First-principles data

Within r2SCAN with HSE06 band edges, Zr-site Nb in Ca₃ZrSi₂O₉ (P2₁/c) is found to have a transition level above valence band (+1/0) of 4.14 eV, a transition level below conduction band (+1/0) of 2.20 eV, a transition level above valence band (0/-1) of 5.29 eV, a transition level below conduction band (0/-1) of 1.04 eV, a transition level above valence band (-1/-2) of 6.17 eV and a transition level below conduction band (-1/-2) of 0.17 eV.
Within r2SCAN with HSE06 band edges, Nb-site Ti in ScNbO₄ (Pnc2) is found to have a transition level above valence band (0/-1) of 1.11 eV and a transition level below conduction band (0/-1) of 3.81 eV.